r2SCAN+rVV10 predicts that GaInCdTe₄ [I4̄, No. 82] has a density of 5.64 g/cm³, an energy above competing phases of 9 meV/atom and a cohesive energy of 2.88 eV/atom.
r²SCAN gives CdRh₃Lu₂ [P3̄m1, No. 164] a density of 12.15 g/cm³, an energy above competing phases of -16 meV/atom, a cohesive energy of 5.16 eV/atom and a states at Fermi level of 0.19 per eV per atom.
In experiments on TlYTe2 (R-3m), the density is 6.49 g/cm³ (α-NaFeO2 type, X-ray density). r²SCAN gives TlYTe2 [R-3m] a density of 6.51 g/cm³, an energy above competing phases of -58 meV/atom and a cohesive energy of 3.95 eV/atom.
r²SCAN gives Sc₃YGe₄ [Pmm2, No. 25] a density of 5.33 g/cm³, an energy above competing phases of 24 meV/atom, a cohesive energy of 4.86 eV/atom and a states at Fermi level of 0.47 per eV per atom.
r²SCAN gives Ta₄HfC₅ [I4/mmm, No. 139] a density of 14.09 g/cm³, an energy above competing phases of 14 meV/atom, a cohesive energy of 8.40 eV/atom and a states at Fermi level of 0.28 per eV per atom.
r2SCAN+rVV10 predicts that Hg₃B₂O₆ [R3̄c, No. 167] has a density of 8.19 g/cm³, an energy above competing phases of -20 meV/atom and a cohesive energy of 4.35 eV/atom.
r²SCAN predicts that Ni₅LaH₃ [P6mm, No. 183] has a density of 7.60 g/cm³, an energy above competing phases of 120 meV/atom, a cohesive energy of 4.00 eV/atom and a states at Fermi level of 0.59 per eV per atom.
r²SCAN predicts that RbAsO₂ [I4̄, No. 82] has a density of 3.79 g/cm³, an energy above competing phases of 22 meV/atom and a cohesive energy of 3.95 eV/atom.
r2SCAN+rVV10 gives BiB₃S₆ [Cc, No. 9] a density of 2.61 g/cm³ and a cohesive energy of 4.41 eV/atom.
r²SCAN gives Al₃Ag₃Os₂ [P4/mmm, No. 123] a density of 10.80 g/cm³, a cohesive energy of 4.74 eV/atom and a states at Fermi level of 0.374 per eV per atom.
r²SCAN predicts that Si₇BC₇N [R3m, No. 160] has a density of 3.20 g/cm³ and a cohesive energy of 6.38 eV/atom.
GGA-PBE predicts that PtPaP [P6₃/mmc, No. 194] has a density of 13.16 g/cm³, an energy above competing phases of 36 meV/atom, a cohesive energy of 6.43 eV/atom and a states at Fermi level of 0.86 per eV per atom.